First-principles data

compound  symmetry  theory  remark  result
P21/c TaON(111) on R-3m NaHoS2(10-14)  -  r2SCAN+rVV10  -  W_sep 0.835 J/m^2; closest atomic contact across the interface 2.22 Å; interface dipole potential 0.383 eV
face-centered cubic Pt(100)/cubic spinel ZnAl2S4(100) junction  -  r2SCAN+rVV10  this method failed a lab check: work of separation  W_sep 2.36 J/m^2
Ni(111)–ZrO2-terminated BaZrO3(001) interface  -  r2SCAN+rVV10  -  interfacial separation 2.19 Å
HfO2(010) [Pbca]/tetragonal SrCu2O2(100) junction  -  r2SCAN+rVV10  -  W_sep 1.79 J/m^2; closest atomic contact across the interface 1.84 Å; interface dipole potential 2.12 eV
3C-Ag(100) contact to monoclinic La2SiO5(010), coincidence cell 3  -  r2SCAN+rVV10 with HSE06 band edges  this method failed a lab check: a barrier's change between two metals on one substrate  electron injection barrier 2.86 eV; hole injection barrier 3.38 eV
tetragonal TiAlN2(001) [rock salt (100)]/cubic TaN(100) junction  -  r2SCAN+rVV10  -  W_sep 1.94 J/m^2; closest atomic contact across the interface 2.15 Å; work function difference (TiAlN2 minus TaN) -1.46 eV
P41212 SiO2(100) on Fm-3m LiF(100)  -  r2SCAN+rVV10 with HSE06 band edges  -  valence band discontinuity ΔE_v (positive if higher in SiO2) 1.65 eV; conduction band discontinuity ΔE_c (positive if higher in SiO2) -2.65 eV
kesterite-type Cu2ZnGeTe4(100)/layered hexagonal MgMoN2(10-12) junction  -  r2SCAN+rVV10  -  W_sep 1.07 J/m^2; closest atomic contact across the interface 1.87 Å; interface dipole potential -0.205 eV
Fm-3m BaS(100) on P4/nmm NaMgAs(001)  -  r2SCAN+rVV10 with HSE06 band edges  -  valence band discontinuity ΔE_v (positive if higher in BaS) -1.18 eV; conduction band discontinuity ΔE_c (positive if higher in BaS) 0.130 eV
body-centered cubic Ta(110)/palmierite-type Ba3V2O8(01-12) junction  -  r2SCAN+rVV10  this method failed a lab check: work of separation  W_sep 1.35 J/m^2
Ti2Sn3  Cmce, No. 64  r²SCAN  -  formation energy per atom -0.3 eV per atom
F-43m ZnS(110) on Pnma YScO3(100)  -  r2SCAN+rVV10 with HSE06 band edges  -  valence band discontinuity ΔE_v (positive if higher in ZnS) 1.69 eV; conduction band discontinuity ΔE_c (positive if higher in ZnS) -1.21 eV